With PET-OMat-S (machine-learned potential), we obtain for HgIn4P4S (R3m, no. 160) a formation energy of -0.22 eV per atom. Calculations on Mo7Co6 (R-3m, no. 166) (uniaxial strain ∥ [1-100]: +4.5%) with EAM (force field) yield an energy relative to the unstrained cell of 20.85 meV/atom and a uniaxial stress, positive in tension of 10.74 GPa. Calculations on CaS2 (Pna21) with HSE06+D3(BJ) yield a computed band gap of 3.22 eV. With SevenNet-l3i5 (machine-learned potential), we obtain for Mn3CuAl4 (Pmmm, no. 47) (under biaxial strain of +2.4% in the (001) plane) an energy relative to the unstrained cell of 10.55 meV/atom and a mean in-plane stress, positive in tension of 5.186 GPa. Calculations on In4SbSe3 (I4/mmm, no. 139) with rSCAN yield a computed band gap of 0.00 eV. Calculations on Kr (Im-3m, no. 229) (pressure: 2 GPa) with optB86b-vdW yield an electron effective mass of 0.40 electron masses. Experiment gives Kr (solid, Fm-3m) at ambient pressure an electron mass of 0.5 m_e (from Wannier series of methyl iodide impurity, impurity absorption spectra). Calculations on B8P6SbAs (Amm2, no. 38) (under uniaxial strain of -3.6% in the [001] direction, other dimensions fixed) with HSE06 yield a computed smallest direct gap of 1.459 eV, a hole mass (harmonic mean over directions) of 0.305 m_e, an energy relative to the unstrained cell of 17.30 meV/atom and a uniaxial stress, positive in tension of -12.37 GPa. With HSE06, we obtain for Rb2K2AgAuP2 (Pm, no. 6) (under biaxial strain of -0.75% in the (010) plane) a longest distance from Ag to its first shell of neighbours of 2.450 Å and a strain normal to the (010) plane of 0.709 %. Calculations on Bi2O2Se (I4/mmm, no. 139) (shear strain of +0.75% between the [001] and [100] directions) with vdW-DF2 yield an energy relative to the unstrained cell of 0.008 meV/atom and a shear stress of 0.021 GPa. With PBEsol, we obtain for ZrMoSn2S8 (C2/m, no. 12) a volume of 22.3 Å³ per atom. With r2SCAN, we obtain for Ba2IrO4 (I4/mmm, no. 139) (in the unit cell of Sr2IrO4) an elastic Debye temperature of 366.2 K. With r2SCAN, we obtain for BaPbHgO2Cl2 (Cm) an elastic Debye temperature of 174.4 K. With PBEsol, we obtain for TiAg2Al (Fm-3m, no. 225) (in the unit cell of TiCu2Al) a bulk modulus of 299 GPa. Calculations on Cs2UI6 (P-3m1, no. 164) with v2-sregTM yield a largest spin moment on one atom of 2.101 μB. Calculations on Co5Ni3Pt2 (Amm2) with HSE06 yield a magnetic moment of 1.32 μB per atom. Calculations on CoPtNi3Al3 (Amm2) with LDA (remark: doubtful: it includes the strain energy of another functional's geometry) yield a formation energy of -0.57 eV per atom. With HISS+SOC, we obtain for GaAl3P3Bi (R3m, no. 160) a volume of 22.6 Å³ per atom. With HSE06, we obtain for PuGe3 (Pm-3m, no. 221) (remark: not the ground state; doubtful) a density of states within about 0.2 eV of the Fermi level of 0.611 states/eV per atom, an elastic constant C11 of 85.87 GPa, an elastic constant C12 of 125.1 GPa and an elastic constant C44 of 54.86 GPa. With r2SCAN, we obtain for Cd2Zn4S5Te (P3, no. 143) (under biaxial strain of -4.5% in the (0001) plane) a strain normal to the (0001) plane of 3.193 %. Calculations on CoPd3 (R-3m, no. 166) (pressure: 10 GPa) with LDA yield a density of states within about 0.2 eV of the Fermi level of 1.078 states/eV per atom, a mean Fermi velocity of 3.616 10⁵ m/s, a spin polarisation near the Fermi level of -38.22 %, a largest spin moment on one atom of 1.946 μB and an orbital moment of the most magnetic element of 0.110 μB. Experiment gives CoPd3 (phase not stated) at ambient pressure an ordered moment of 2 μB (for Co, neutron diffraction). With WC, we obtain for TaNb2Cu2Al7 (Cm, no. 8) a density of states within about 0.4 eV of the Fermi level of 0.544 states/eV per atom. With HSE06, we obtain for Cs3FeO4 (I4/mmm, no. 139) a lattice constant a of 6.738 Å, a lattice constant c of 8.234 Å, a density of 4.607 g/cm³ and a mean distance to the nearest neighbour of 2.286 Å. Calculations on MoZr2N (Immm, no. 71) with AM05 yield a density of states within about 0.2 eV of the Fermi level of 0.731 states/eV per atom and a mean Fermi velocity of 2.990 10⁵ m/s. Calculations on Hg2Zn4SeTe5 (P3m1, no. 156) with r2SCAN yield a lowest optical phonon at the zone centre (negative if imaginary) of 13.53 cm⁻¹.